First-principles data

Compound & Symmetry & Case & Functional & Remark & E$_{vac}$ − E$_F$ [eV] \\
\hline
BaAl$_4$ & #139 & (100) facet, 4.5 Å slab & PBEsol & - & 3.48 \\
iridium oxide (IrO$_2$) & #205 & (110) facet, 3.4 Å slab & PBEsol & - & 5.06 \\
LiFeP & #129 & (100) facet, 3.6 Å slab & rSCAN & doubtful & 4.03 \\
CsCl-type YIr & - & (110) facet, 19.1 Å slab & r²SCAN & - & 3.80 \\
MoRu$_2$Al & #225 & (110) facet, 6.4 Å slab & PBE & - & 4.75 \\
HfSnS$_2$SeTe & - & two-dimensional crystal & PBEsol & doubtful & 5.29 \\
titanium monosilicide (TiSi) & #65 & (010) facet, 8.3 Å slab & PW91 & - & 3.61 \\
IrCoSi$_2$ & #4 & (001) facet, 13.9 Å slab & PBE & - & 4.61 \\